{"compound": "P substituting for Al at the coincidence interface of Al-terminated θ-CuAl2(001) with Ti(0001)", "system": "substituting on the most compressed Al site, one solute atom per 1.08 nm², matched at 3:15 surface cells, rotated by 15°, Ti strained by 0.1% and -3.6%", "method": "r2SCAN", "remark": "not checked against measurements; an idealized interface, with no sites tried inside the Ti; the partner has distorted; may depend strongly on the coverage; the host has moments that may be an artifact; the interface was relaxed in a higher electronic state", "segregation energy relative to a substitutional site in bulk CuAl2 (negative = favorable segregation) [eV]": -0.96}
{"compound": "MgZnO2 (Pmc21) with Ce on 3.12% of the Mg sites (6.6×10²⁰ cm⁻³)", "system": "ordered alloy, periodic array of neutral dopants, at the undoped r2SCAN lattice, no spin-orbit coupling", "method": "r2SCAN", "remark": "the same calculation in HSE06 missed its lab check", "calculated change in Eg on adding as many electrons to the undoped host in jellium [eV]": -0.014, "increase in the absorption threshold energy on adding the same number of electrons to the undoped host in jellium [eV]": 0.747, "optical effective mass of the undoped host with the same number of electrons added in a jellium background [mₑ]": 0.438, "unscreened ħω_p (undoped host, same electron count, jellium background) [eV]": 1.44}
{"compound": "short-circuited TaN(111)/Hf0.5Zr0.5O2(001)/TaN(111) capacitor with a polar Pca2_1 film and Ta-terminated electrodes", "system": "8 cation planes thick, ordered alloy, rock-salt TaN strained to fit the film, abrupt single-domain model, polarization counted from cubic fluorite, with 1/2 F added for each outermost cation at its top interface, at the bottom electrode", "method": "r2SCAN+rVV10", "remark": "this method missed its lab check; an electrode reconstructed; includes any change in the interface's bonding", "ΔΦB for electrons (P away from electrode − P toward electrode) [eV]": -0.78, "λ_eff [Å]": -0.062}
{"compound": "surface reaction Pt(C2H5)F5* + H* ⟶ PtF5* + C2H6* on the Pt(111) slab", "method": "r2SCAN+rVV10//rev-vdW-DF2", "remark": "the same calculation in rev-vdW-DF2 missed its lab check; only an estimate, as no saddle converged", "activation energy relative to the separately adsorbed reactants [eV]": 1.96}
{"compound": "Ti", "space_group": "P6_3/mmc", "system": "vacancy-assisted Ru migration, on Ti's site, paired with a vacancy of Ti", "method": "optB86b-vdW on r2SCAN geometries", "remark": "not checked against measurements", "solute–vacancy binding energy (positive = attractive) [eV]": 0.25}
{"compound": "bare Mo(110)", "system": "band of the antisymmetric Mo-N stretch of N bonded to C and three Mo (the lower in wavenumber of 2 such; one mode per cell) at the reacting site after the step NMe2* → NMe* + CH3* (earlier: NMe2 is adsorbed alone), 1.1 nm² cell", "method": "rev-vdW-DF2", "remark": "such values missed their lab check in r2SCAN+rVV10; the product may have lower forms", "ω_harm [cm-1]": 356}
{"compound": "non-crystalline Ga-Zn oxide of metal composition Ga:Zn = 1:5", "system": "Zn atom (bonded to 4 O at 1.87 to 2.17 Å), defect-free, quenched sample 6", "method": "HSE06 on r2SCAN geometries", "remark": "such values missed their lab check; a learned potential made the glass", "⁶⁷Zn quadrupolar coupling constant C_Q [MHz]": 36.0}
{"compound": "HfO2", "space_group": "Pca21", "system": "N on O's site next to Sr on Hf's site, charge 0, spin 1/2, on the O site with 3 Hf at a mean 2.10 Å, about C1 symmetry, nucleus: Sr with 7 O at 2.34 to 2.92 Å and 1 N at 2.71 Å, part of the defect, 2.71 Å from the atom with the most spin", "method": "PBEsol on HSE06 geometries", "remark": "the electron may be partly the host's own", "⁸⁷Sr quadrupolar coupling constant CQ [MHz]": 81.8, "Voronoi atomic spin population ρ [electrons]": 0.003}
{"compound": "bare Ta(110) surface", "system": "surface Ta atom (bonded to 10 Ta, and to 2 Cl and W of the adsorbate; 0.1 Å above the adsorbate-free surface's top heavy atom) beside the adsorbed product of the step WCl4* → WCl3* + Cl* (earlier: WCl5 dissociates at its bond to Cl), coverage 0.81 per nm²", "method": "RPBE ΔSCF on r2SCAN+rVV10 geometries", "remark": "its lab check passed, but had no case like this; the product may have lower forms", "Ta 4f7/2 core-level binding energy relative to EF (calibrated against one experimental peak) [eV]": 22.34, "tantalum 4f7/2 core-electron binding energy shift (ΔCEBE) from the same level in the substrate [eV]": 0.77}
{"compound": "Al2Cu", "space_group": "I4/mcm", "system": "randomly distributed substitutional Pt on Cu sites, 11.9 per 100 lattice sites, or 36% of the Cu sites", "method": "r2SCAN on PBEsol geometries", "DOS at EF [states/(eV atom)]": 0.34}
{"compound": "amorphous In-Ga oxide (In:Ga = 1:5)", "system": "O atom (bonded to 2 In and 1 Ga; 3.18 Å from the defect) at an O vacancy holding one H (charge +1; as H on metal; the missing O was bonded to 1 In and 2 Ga; nearest metals Ga at 2.0 Å, In at 2.1 Å, Ga at 3.0 Å, Ga at 3.1 Å and Ga at 3.6 Å)", "method": "LAK on r2SCAN geometries", "remark": "such values missed their lab check; a learned potential made the glass", "¹⁷O NMR quadrupolar coupling parameter C_Q [MHz]": -3.63}
{"compound": "α-cristobalite SiO2(101) slab with 4.9 single Si–OH groups per square nanometer of surface", "system": "reaction O-H* + Al(iBu)3 → O-Al(iBu)2* + isobutane (first ligand exchange), 1.63 nm² cell", "method": "HSE06-D3(BJ)//r2SCAN+rVV10", "remark": "r2SCAN+rVV10 missed its lab check on barriers", "E_act (adsorbed reactants → TS) [eV]": 0.52, "barrier height measured from the separated reactants [eV]": -0.96, "reverse barrier from the adsorbed products [eV]": 1.99, "overall barrier height including desorption, max(Ej − Ei) over all states i and later states j [eV]": 0.52}